Computed values

r²SCAN+rVV10 run on NiRu [P4/mmm], (110) face, 10.9 Å film finished: density of states within about 0.2 eV of the Fermi energy = 1.384 states/eV per atom
DFT (LDA) run on SnTiSe4 [P2/m], nanosheet, 2 layers finished: density of states within about 0.2 eV of the Fermi energy = 0.238 states/eV per atom
PBE+D3(BJ) run on tetragonal lanthanum dicarbide, (001) face, 9.8 Å film finished: density of states within about 0.2 eV of the Fermi energy = 0.403 states/eV per atom
DFT (PBE) run on rutile iridium dioxide, (100) face, 4.5 Å film finished: density of states within about 0.2 eV of the Fermi energy = 0.909 states/eV per atom
DFT (PBE) run on AgCo [P-6m2], (11-20) face, 5.4 Å film (remark: doubtful) finished: density of states within about 0.2 eV of the Fermi energy = 1.283 states/eV per atom
DFT (PBEsol) run on NaBi, (110) film, about 12 Å thick ({100} on the underlying cubic axes), with Ag for the outermost Na (remark: doubtful) finished: density of states within about 0.2 eV of the Fermi energy = 0.544 states/eV per atom
DFT (PBE) run on NiPdSi2 [P2_1/m], (001) face, 17.5 Å film finished: density of states within about 0.2 eV of the Fermi energy = 0.369 states/eV per atom
DFT (PBEsol) run on Mo3WN4 [P-6m2], (11-20) face, 4.3 Å film finished: density of states within about 0.2 eV of the Fermi energy = 0.480 states/eV per atom
DFT (LDA) run on Al2CuNi [P4/mmm], (110) face, 6.2 Å film finished: density of states within about 0.2 eV of the Fermi energy = 0.389 states/eV per atom
DFT (r2SCAN) run on Sn8AuNi [C222], (010) face, 22.8 Å film (remark: doubtful) finished: density of states within about 0.2 eV of the Fermi energy = 0.404 states/eV per atom
DFT (PBEsol) run on MoFe3 [P63/mmc], (0001) surface, 8.1 Å film finished: density of states within about 0.2 eV of the Fermi energy = 1.105 states/eV per atom, spin polarization near E_F = -4.85 %, max. atomic spin moment m_s = 1.388 Bohr magnetons
PW91 run on VTaC2 [P4/mmm], (110) face, 8.6 Å film finished: density of states within about 0.2 eV of the Fermi energy = 0.548 states/eV per atom
DFT (PBEsol) run on W2CO [P3m1] finished: density of states within about 0.2 eV of the Fermi energy = 0.357 states/eV per atom, average Fermi velocity = 2.950 10⁵ m/s
DFT (LDA) run on bcc tantalum metal, (111) face, 7.6 Å film finished: density of states within about 0.2 eV of the Fermi energy = 1.151 states/eV per atom
RPBE run on AuCuSn2 [P-3m1], (11-20) surface, 4.2 Å film finished: density of states within about 0.2 eV of the Fermi energy = 0.495 states/eV per atom
DFT (PBE) run on MoW2Ta2 [Fmm2], (010) face, 4.6 Å film (remark: doubtful) finished: density of states within about 0.2 eV of the Fermi energy = 1.245 states/eV per atom
DFT (r2SCAN) run on iridium monosilicide, (100)-oriented slab, about 8 Å thick, with Cu for the outermost Si finished: density of states within about 0.2 eV of the Fermi energy = 0.560 states/eV per atom
vdW-DF-cx run on cobalt mononitride [F-43m] finished: density of states within about 0.2 eV of the Fermi energy = 0.736 states/eV per atom, average Fermi velocity = 4.959 10⁵ m/s
DFT (PBEsol) run on RuMo [P-6m2] finished: density of states within about 0.2 eV of the Fermi energy = 0.892 states/eV per atom, average Fermi velocity = 5.107 10⁵ m/s
DFT (r2SCAN) run on AlCuNi [P3m1], (11-20) face, 4.0 Å film finished: density of states within about 0.2 eV of the Fermi energy = 0.700 states/eV per atom
DFT (PBEsol) run on HfMoN2 [P-6m2], (11-20) surface, 7.4 Å film finished: density of states within about 0.2 eV of the Fermi energy = 0.670 states/eV per atom
DFT (PBEsol) run on AuGe2, (311) film, about 8 Å thick (remark: doubtful) finished: density of states within about 0.2 eV of the Fermi energy = 0.341 states/eV per atom
DFT (PBEsol) run on NiFeB [Ima2] finished: density of states within about 0.2 eV of the Fermi energy = 0.792 states/eV per atom, spin polarization near E_F = -33.90 %, max. atomic spin moment m_s = 1.814 Bohr magnetons
DFT (r2SCAN) run on V2Nb3TaC6 [C2/m], (100) face, 9.2 Å film finished: density of states within about 0.2 eV of the Fermi energy = 0.427 states/eV per atom
DFT (PBEsol) run on ZrTiC2 [Pmmn] finished: density of states within about 0.2 eV of the Fermi energy = 0.151 states/eV per atom
PW91 run on Ga2NAs [P3m1] finished: density of states within about 0.2 eV of the Fermi energy = 0.136 states/eV per atom
DFT (PBE) run on ZrMo2S6 [Cm] finished: density of states within about 0.2 eV of the Fermi energy = 0.604 states/eV per atom
DFT (LDA) run on Zr3N2 [R-3c], (0001) face, 5.2 Å film finished: density of states within about 0.2 eV of the Fermi energy = 1.081 states/eV per atom
DFT (PBE) run on L12 AuAg3 [Pm-3m], (111) surface, 7.2 Å film (remark: doubtful) finished: density of states within about 0.2 eV of the Fermi energy = 0.496 states/eV per atom
DFT (PBE) run on Ti2CN [R-3m] finished: density of states within about 0.2 eV of the Fermi energy = 0.339 states/eV per atom, average Fermi velocity = 5.873 10⁵ m/s
DFT (PBE) run on NbZrN2 [P-6m2], (11-20) face, 4.6 Å film finished: density of states within about 0.2 eV of the Fermi energy = 0.777 states/eV per atom
DFT (PBEsol) run on WHfO4 [Pmmm], (010) face, 3.4 Å film finished: density of states within about 0.2 eV of the Fermi energy = 0.495 states/eV per atom